r2SCAN run on AuIn2Ti in No. 123 finished: volume = 19.3 Å³/atom
r2SCAN run on Co5V3 in No. 65 finished: volume = 11.5 Å³/atom
r2SCAN run on Mo5Nb4 in No. 164 finished: volume = 16.6 Å³/atom
r²SCAN+rVV10 run on Br4Cs5H in No. 139 finished: volume = 45.1 Å³/atom
r2SCAN run on Cs2SrPuO6 in Fm-3m finished: volume = 18.3 Å³/atom
r2SCAN run on Ba4MgIn3 in P4/mmm finished: volume = 39.5 Å³/atom
r2SCAN run on Au2Ca3Zn4 in No. 12 finished: volume = 21.8 Å³/atom
r²SCAN+U+rVV10 run on Br7Fe2Li2 in No. 7 finished: volume = 28.8 Å³/atom
r2SCAN run on Cu2VZn3 in No. 123 finished: volume = 12.9 Å³/atom
r²SCAN+U run on CeNb2O7Rb2 in No. 63 finished: volume = 15.1 Å³/atom
r²SCAN+U run on Sr3LaFe4O12 in Im-3m finished: volume = 11.6 Å³/atom
r2SCAN run on Cs2KF3 in Immm finished: volume = 24.4 Å³/atom
r²SCAN+rVV10 run on C2H5KN3O3PS2 in No. 2 finished: volume = 12.9 Å³/atom
r2SCAN run on Rh2CuInB in P4/mmm finished: volume = 13.5 Å³/atom
r²SCAN+U run on CaCr3O(PO4)3 in P21/m finished: volume = 11.7 Å³/atom
r2SCAN run on BaMgGa in P4/nmm finished: volume = 30.6 Å³/atom